First-principles data

formula & symmetry & system & functional & remark & ionisation energy [eV] & measured \\
\hline
orthorhombic PtOF2 & Pca2_1 & two-dimensional structure, 1-layer slab & rVV10 & - & 9.17 & - \\
cubic CaF2 & - & (311) face, 4.9-Å-thick slab & GGA-PBEsol & - & 6.62 & CaF2 (Fm-3m): ionisation energy = 11.96 eV (printed as work function, counted from valence band top) \\
YInSe2 & R3m & (11-20) surface, 4.0 Å film & HISS & - & 5.96 & - \\
monoclinic HgCdMgTe3 & Cm & (010) face, 9.2-Å-thick slab & GGA-PBEsol & - & 5.35 & - \\
orthorhombic Rb4FrH5 & Immm & (100) face, 6.4-Å-thick slab & r²SCAN & - & 3.10 & - \\
hexagonal ordered GaTe0.5S0.5 & P6_3mc & two-dimensional structure, 4-layer stack & rSCAN & doubtful & 3.85 & - \\
tetragonal MoCu2Se4 & I-42m & two-dimensional structure, 1-layer slab & HSE06 & - & 5.83 & - \\
MoWS2Te2 & - & neutral sulfur on the tellurium site (next to 2 Mo and 1 W) in a sheet, 36-atom host supercell & GGA-PBEsol & doubtful & 4.51 & - \\